HfO₂ in the polar orthorhombic Pca2_1 structure with Al replacing 6.25% and Ce replacing 3.12% of the cations, charge-balanced by vacancies on 1.56% of the O sites, zero stress, one Hf₂₉Al₂CeO₆₃ SQS supercell, coherent switching path through the t-phase by DFT (PBEsol) (remark: not checked against measurements; the tetragonal structure is distorted) → energy barrier for polarization reversal 47.6 meV per formula unit, reaction energy of polarization switching, E_final − E_initial, without dopant rearrangement 16.7 meV per formula unit, P_sp (half the switching charge along c) 46.3 μC/cm2
the gas-phase dissociative ionization e⁻ + SiCl → Si⁺ + Cl + 2 e⁻ by ωB97M-V//ωB97X-D3(BJ) (remark: not checked against measurements) → thermodynamic energy threshold E_thr at 0 K 12.36 eV
amorphous 1:1:4 indium-gallium-zinc oxide, O atom (bonded to 1 In, 1 Ga and 1 Zn; to 2 In, 1 Ga and 1 Zn without the defect; 3.82 Å from the defect) at interstitial H (charge -1; as H on metal; nearest metals Zn at 1.7 Å, In at 1.8 Å, Zn at 2.6 Å, Ga at 3.2 Å and Zn at 3.2 Å) by LAK on r2SCAN geometries (remark: such values missed their lab check; a learned potential made the glass; usually not the lowest form at this charge) → electric quadrupole coupling constant C_Q of the O-17 nucleus 4.06 MHz
the reaction cyclo[C(CH2CH3)(Si)CHCHCHCH]* → (EtCp)* + Si* on Ni-terminated δ-Ni2Si(100) (axes b < a < c) by harmonic transition-state theory on optB88-vdW//rev-vdW-DF2 (remark: the same calculation in rev-vdW-DF2 missed its lab check on barriers; the surface itself rearranges) → log10(k_rev/s⁻¹) at 300 °C, per site at unit coverages 6.6
bilayer 1T-ZrSe₂ with antiparallel AbC–CbA stacking order, biaxially strained by -2%, stacking written from the bottom layer up, anion sites capitalized by DFT-LDA (remark: not checked against measurements; rough, as the gap is nearly or fully closed) → E − E(AbC AcB) 57.72 meV per unit cell, interlayer distance between facing atomic planes 3.397 Å
adsorbed Si₃H₈ + adsorbed I → adsorbed SiH₃SiH₂SiH₂ + adsorbed HI on Si-terminated TaSi₂(101̄2) by RPBE//rev-vdW-DF2 (remark: the surface itself rearranges; only an estimate, as no saddle converged) → E_act vs. separately adsorbed reactants 1.18 eV
an O vacancy with added SH near the interface of amorphous Al2O3 on amorphous InGaZnO4, 0.2 Å into the amorphous InGaZnO4 from interface 1 by HSE06 hybrid DFT (remark: one site in one model; the passivant doesn't stay bonded at the defect; this method missed its lab check) → Fermi contact coupling of 33S at the atom carrying the most spin, charge state +4 20.0 MHz
CH₃-covered Si-terminated tetragonal MoSi₂(112), in-plane cell area 1.24 nm² by rev-vdW-DF2 (remark: not checked against measurements; the surface itself rearranges; may be far too high, as forms that rebuild the surface were set aside) → ΔE_ads per adsorbate (mean, 11.3 nm^-2, negative = exothermic) -1.83 eV, ΔE_ads per adsorbate (mean, 12.1 nm^-2, negative = exothermic) -1.65 eV
copper dialuminide (CuAl₂) (#140), random substitution of aluminum by copper, c = 2.9/100 per lattice site, or 4% relative to Al sites only by DFT (PBEsol) → root-mean-square displacement of atoms from their ideal lattice positions 0.05 Å, largest principal strain against the perfect crystal at equal volume (in any cell, uncertain by up to 2 points) 1.2 %
rock-salt ZnO doped with 4.17 at.% Ca (cation basis), σ = 0, single SQS configuration, Zn₄₆Ca₂O₄₈ by DFT-LDA (remark: the same calculation in r2SCAN+rVV10 missed its lab check) → ΔE relative to wurtzite 190.5 meV per formula unit
p(2×2)-O/Ir(111) (0.25 ML, fcc hollow), Ge atom (in ClGe; bonded to Cl, and to 3 Ir of the surface) of reacted GeCl4 (split into ClGe (on Ir) and 3 × Cl (on Ir)), 0.98 nm⁻² coverage by RPBE ΔSCF on r2SCAN+rVV10 geometries (remark: not checked against measurements; a 3p hole stands in for the 3d one; other products may be lower) → E_B(Ge 3d5/2) + Φ(adsorbate-free surface) − E_B(Ge 3d5/2 of Ge bonded to 4 Cl in gas-phase GeCl₄) -4.11 eV
wurtzite-type AlN with magnesium substituted on 8.33% and zirconium on 8.33% of the cation sites, (0001) film, -3% biaxial strain, one Al₄₀Mg₄Zr₄N₄₈ SQS by r2SCAN+rVV10 → cell volume per cation 20.98 Å³, c/a ratio 1.660, mean wurtzite internal parameter u 0.3762, mean in-plane stress (tensile positive) -13.7 GPa
Ce-alloyed polar Pca2₁ Hf₀.₅Zr₀.₅O₂ with Ce on 6.25% of cation sites, (001) thin film, 0% epitaxial strain, one Hf₁₅Zr₁₅Ce₂O₆₄ SQS supercell, lowest unconstrained path found for ferroelectric switching of 32 f.u. by HSE06 on r2SCAN+rVV10 geometries (remark: not checked against measurements) → energy barrier for polarization reversal 42.7 meV per formula unit
Ag_6/θ-TaN(0001) with 1 ML NH occupying the next N sites, lowest-energy structure found, unreacted with the surface by RPBE (remark: the same calculation in r2SCAN+rVV10 missed its lab check; a larger cell may hold a lower, longer shape; a cluster changed between flat and heaped in this method; an idealized termination) → E_b/n relative to isolated adatoms (positive = attractive) 1.07 eV, energy to remove one atom from the cluster as an isolated adatom 1.81 eV, energy per metal atom referenced to the bulk phase of the metal 0.77 eV, per-atom atomisation energy of the adsorbed cluster into gas-phase atoms, leaving the clean slab 1.24 eV, fragmentation energy into adsorbed clusters of 4 and 2 atoms 1.76 eV, fragmentation energy into adsorbed clusters of 3 and 3 atoms 2.22 eV
Ag located at the Σ7 (321)[1̄11] symmetrical tilt grain boundary in body-centred cubic Mo, 1 solute atom per 0.93 nm² by DFT (PBEsol) (remark: only its sign in r2SCAN was checked against measurements) → solute-induced change in the work of separation per solute atom in the Rice-Wang model, solute staying where cleavage leaves it (negative = embrittling) -0.62 eV
Al (Fm-3m), jump of one solute Ge atom into a neighboring Al vacancy, 2.83 Å jump with fractional vector 0, 0.5, 0.5 by RPBE (remark: not checked against measurements) → forward hop barrier 0.37 eV
gaseous ScH3, name: scandium trihydride by PBE0-D3(BJ)//ωB97X-D3(BJ) (remark: not checked against measurements) → vertical ionization potential 9.81 eV, adiabatic ionization energy (AIE) including structural rearrangement of the cation 7.20 eV, vertical electron affinity (VEA) 0.71 eV, EA_ad 0.94 eV, first VDE of the corresponding monoanion 1.12 eV
am-SiO₂ with a surface OH concentration of 4.1 per nm², C atom (in C2F3O2; bonded to 3 F and C) of the adsorbed product of the step OH* + CF3COOH → O2CCF3* + H2O, 0.69 nm⁻² coverage by r2SCAN on r2SCAN+rVV10 geometries (remark: one small patch, and a learned potential made the glass; the surface is metastable, as it has a lower form; the product may have lower forms) → C Bader charge (ground state) 1.93 e, final-state Bader charge of C, including the core-hole charge 0.95 e, increase in the adsorbate's Bader electron population with the core hole (an overestimate of the charge transfer) 0.08
amorphous HfO₂ film surface with an areal OH density of 6.7/nm², (cyclopentadienyl)tris(dimethylamido)hafnium adsorbed on a full inhibitor layer of butanethiol (bound by BuSH + OH* → C4H9S* + H2O; 3.3 per nm²), less one molecule per cell,, supercell area 1.19 nm², p_gas = 10 Pa by transition-state theory on rev-vdW-DF2//r2SCAN+rVV10 (remark: not checked against measurements; one patch of a glass that a learned potential made; with estimated vibrations) → log10 of the equilibrium site occupancy (fraction of sites) by the intact molecule at 250 °C, neglecting reactions -8.9
reaction Ti(N(CH3)2)2Cl2* + SiI3* → Ti(N(CH3)2)2Cl* + SiClI3* on Si-terminated C54-TiSi2(111) by rev-vdW-DF2 (remark: this method puts whole depositions too far uphill) → reaction energy with each species adsorbed separately 1.44 eV
Mo(OH)Cl₄* → MoCl₄* + OH* on the Mo/N-terminated β-Mo₂N(001) surface by optB88-vdW//rev-vdW-DF2 (remark: this method puts whole depositions too far uphill) → reaction energy with each species adsorbed separately -0.42 eV
clean (110) surface of tungsten, Mo(CO)6 adsorbed on a full inhibitor layer of CF3COOH (bound by CF3COOH → C2OF3* + O* + ½ H2; 3.4 per nm²), less one molecule per cell,, A = 1.48 nm² per cell by transition-state theory on optB88-vdW//r2SCAN+rVV10 (remark: not checked against measurements; the adsorbed precursor has a lower state, perhaps behind a barrier; with estimated vibrations) → Arrhenius activation energy of molecular desorption at 250 °C 1.02 eV, log10 k_des (k_des in s⁻¹) for desorption of the intact molecule at 150 °C 7.4, log10 k_des (k_des in s⁻¹) for desorption of the intact molecule at 250 °C 9.7, log10 k_des (k_des in s⁻¹) for desorption of the intact molecule at 350 °C 11.3
the gas-phase ion-pair formation e⁻ + InF(OH) → In(OH)⁺ + F⁻ + e⁻ by B2GP-PLYP-D3(BJ)//ωB97X-D3(BJ) (remark: not checked against measurements) → thermodynamic energy threshold E_thr at 0 K 8.55 eV
rutile-phase TiO₂ doped substitutionally with 1 Al in place of Ti and interstitially with 1 H per 8 formula units, (110) epilayer commensurately strained on MoO₂, most stable atomic arrangement identified, sp. gr. P1 by r2SCAN+rVV10 (remark: not checked against measurements) → average Al–ligand bond length 1.866 Å, minimum bond length around Al 1.833 Å, ECN of Al 5.2, maximum Al displacement from the ideal position 0.18 Å, average Ti–ligand bond length 1.918 Å, minimum bond length around Ti 1.816 Å
gas-phase dissociative ionization e⁻ + ZnCl(iPr-amd) → Zn(iPr-amd) + Cl⁺ + 2 e⁻, iPr-amd: N,N'-diisopropylacetamidinato by B2GP-PLYP-D3(BJ)//ωB97X-D3(BJ) (remark: not checked against measurements) → thermodynamic energy threshold E_thr at 0 K 17.55 eV
Ti(CH₃CH(CH₃)O)(NH) adsorbed on TiN(100) terminated by both N and Ti atoms by RPBE//rev-vdW-DF2 (remark: the same calculation in rev-vdW-DF2 missed its lab check) → formation energy w.r.t. Ti(s) + CH₄(g) + H₂O(g) + NH₃(g) + H₂(g) 1.73 eV
C adsorbed on free-standing single-layer h-BN by dielectric-dependent range-separated hybrid r2SCAN (remark: such values missed their lab check) → (+/0) level relative to the valence band maximum 1.92 eV, ε(+1/0) − E_vac -5.92 eV, (0/-) level relative to the valence band maximum 4.70 eV, ε(0/-1) − E_vac -3.14 eV, (-/2-) level relative to the valence band maximum 6.98 eV, ε(-1/-2) − E_vac -0.87 eV
polar orthorhombic (Pca21) ZrO2 with Mg on 3.12% of the cation sites and compensating vacancies on 1.56% of the O sites, (001) film at +2% biaxial strain, one quasi-random Zr31MgO63 cell, uniform polarization reversal through the tetragonal structure by HSE06 on r2SCAN+rVV10 geometries (remark: the band's highest image may be no saddle; the tetragonal structure is no minimum here, so the path may pass by others) → calculated VBM–CBM gap (at the transition state) 5.5 eV
*CH₃OH + *Cl → *CH₃O + *HCl on Ru(0001) by optB88-vdW//rev-vdW-DF2 (remark: not checked against measurements) → reaction energy with each species adsorbed separately 1.28 eV
single Li atom on S-deficient freestanding monolayer 1T-PtS₂, with a closest pair of S atoms removed from the top and bottom surfaces by HSE06+rVV10 on r2SCAN+rVV10 geometries (remark: not checked against measurements; the empty opening is metastable) → penetration barrier through the sheet from the landing site 1.60 eV
niobium disilicide (NbSi₂) (#180), disorder due to antisite defects, chemical long-range order 0.90 on a scale from 0 for random to 1 for ordered by r2SCAN on PBEsol geometries → approximate percentage of the projected density of states at E_F on Nb atoms 83 %, approximate percentage of the projected density of states at E_F on Si atoms 17 %
isolated neutral Ti–Kr diatomic system, lowest-energy state found, classical scattering from the repulsive branch, as a function of c.m. collision energy by scalar-relativistic LDA (remark: not checked against measurements) → momentum-transfer cross section at 100 eV 4.14 Å², momentum-transfer cross section at 300 eV 2.47 Å², momentum-transfer cross section at 1000 eV 1.24 Å², momentum-transfer cross section at 3000 eV 0.604 Å²